Simulation summary

r²SCAN+rVV10 gives a free-standing (111) film of 5 cation layers cut from monoclinic (P21/c) ZrO2 (with 5 H2O taken up on each face per 49 Å² cell) (remark: not checked against measurements; some molecules are loosely bound and turn easily; sensitive to the arrangement of H; the k-mesh can miss a band edge) an average bulk-based EA of the two surfaces of 1.35 eV.

HSE06 on r²SCAN+rVV10 geometries predicts that an unsupported 2-cation-layer Hf0.5Zr0.5O2 (-111) slab cleaved from the monoclinic P21/c phase (alternate-plane Hf/Zr ordering, with in-plane lattice relaxation, areas of the bulk-truncated slab, bare surfaces) (remark: not checked against measurements; the k-mesh can miss a band edge) has an electron affinity (E_vac − bulk E_C), higher-E_vac face of 2.59 eV and an electron affinity from the bulk CBM at the surface with the lower vacuum level of 2.45 eV.

HSE06 on r²SCAN+rVV10 geometries gives an unsupported 6-cation-layer HfO2 (001) slab cleaved from the monoclinic P21/c phase (+3% in-plane biaxial strain, unpassivated) (remark: not checked against measurements; the k-mesh can miss a band edge) an average bulk-based EA of the two surfaces of 2.67 eV.